Calculated properties

According to rev-vdW-DF2, SrCaAsCl in Pmmm has an incompressibility of 39 GPa.
According to PET-OMat-S+D3(BJ) (machine-learned potential), ordered MoS0.5Se1.5 in P-3m1 (20% unlike-species pairs, P-3m1 ordering) has an atomic volume of 19.1 Å3/atom.
According to GFN1-xTB (tight binding), LiPt7 in Fm-3m has an incompressibility of 177 GPa.
At the PBEsol level, ferroelectric LiTaO3 in R3c (+2.4% biaxial strain in the (11-20) plane, other dimensions held) (remark: doubtful) shows a minimum first-shell coordination distance d_min of O of 1.901 Å.
At the PBEsol level, columbium carbide (NbC) in F-43m shows a density of electronic states g(E) within roughly 0.2 eV on either side of the Fermi level of 0.491 states/eV per atom, an average Fermi velocity of 5.411 10⁵ m/s and a total energy with respect to the NaCl-type structure of 667.5 meV atom⁻¹.
At the WC level, rocksalt scandium(III) nitride shows a density of electronic states g(E) within roughly 0.2 eV on either side of the Fermi level of 0.027 states/eV per atom, an isotropic shear modulus μ (Hill approximation) of 167.1 GPa, a Young's modulus (Voigt–Reuss–Hill average) of 397.0 GPa, an elastic stiffness constant C11 of 427.0 GPa, an elastic stiffness constant C12 of 104.5 GPa and an elastic stiffness constant C44 of 171.1 GPa.
At the PBEsol level, YPt2InP in P4/nmm (at 15 GPa) shows an atomic volume of 17.5 Å3/atom.
At the LDA level, Cu4S3Se in P3m1 shows an atomic volume of 17.2 Å3/atom.
At the MACE-MPA-0 (machine-learned potential) level, HfSi2N3 in I4/mmm (remark: without LO-TO splitting) shows a highest Γ-point phonon frequency of 638 cm⁻¹.
At the PBE level, HgZnBiI in P3m1 shows an E_f of -0.13 eV per atom.
According to MACE-MPA-0+D3(BJ) (machine-learned potential), Ru2PtNiGe4 in Pm (-0.8% (001) biaxial strain) has a strain energy per atom of 1.493 meV atom⁻¹ and a ⟨σ∥⟩ (tension positive) of -2.061 GPa.
According to PBEsol, HgPb2Sn in Cm (at 1.5 GPa) has an atomic volume of 26.7 Å3/atom.
At the PBEsol level, Ti2Ru3RhAl2 in P4/mmm (+2% (001) biaxial strain, out-of-plane dimension fixed) shows a density of electronic states g(E) within roughly 0.2 eV on either side of the Fermi level of 0.373 states/eV per atom, a strain energy per atom of 15.88 meV atom⁻¹ and a ⟨σ∥⟩ (tension positive) of 9.617 GPa.
At the GW (G₀W₀@PBEsol) level, AlB2N3 in P63mc (+1% (0001) biaxial strain) shows a calculated lowest direct bandgap of 6.834 eV.
At the HSE06 level, B1 lithium bromide (at 0.5 GPa) shows a calculated band gap of 6.30 eV. In the lab, LiBr (NaCl structure, Fm-3m) at ambient pressure shows a band gap of 7.95 eV.
According to r2SCAN+D3(BJ)-ATM, HgO in P3221 (+0.75% uniaxial strain along [1-100]) (remark: without LO-TO splitting) has a highest Γ-point phonon frequency of 594 cm⁻¹.
At the LDA+U level, CdCoO3 in Pm-3m shows a density of electronic states g(E) within roughly 0.4 eV on either side of the Fermi level of 0.666 states/eV per atom, a spin polarization near the Fermi level of -71.39 % and a maximum local spin moment of 2.013 μ_B.
At the r2SCAN+rVV10 level, iron monoselenide (FeSe) in Cmme shows a calculated band gap of 0.00 eV.
According to SevenNet-l3i5 (machine-learned potential), Pb2GeS3 in P-3m1 (-1.2% biaxial strain in the (0001) plane) has an atomic volume of 24.5 Å3/atom.
At the HSE06@PBE level, monoclinic indium orthotantalate shows a calculated lowest direct bandgap of 5.602 eV.
According to SCAN, AgTe in Fm-3m (remark: doubtful: it includes the strain energy of another functional's geometry) has a relative energy E_rel (reference: Pnma structure) of 34.21 meV atom⁻¹.
At the r²SCAN level, TiVO4 in P21/c (-1% (001) biaxial strain) shows a lattice parameter a of 5.362 Å, a cell length b of 4.489 Å, a c of 5.441 Å, a mass density of 4.502 g/cm3, a mean distance to the closest neighbouring atom of 1.907 Å and a minimum first-shell coordination distance d_min of O of 1.882 Å.
According to PET-OMat-S (machine-learned potential), MnFeCo2Pt2Ni2 in P4/mmm (+1.2% (001) biaxial strain) has a strain energy per atom of 1.483 meV atom⁻¹ and a ⟨σ∥⟩ (tension positive) of 1.498 GPa.
At the LDA level, a 2D sheet of SnHgTeSe (remark: doubtful: the k-mesh, or the interpolation on it, may be too coarse) shows a density of electronic states g(E) within roughly 0.2 eV on either side of the Fermi level of 0.396 states/eV per atom.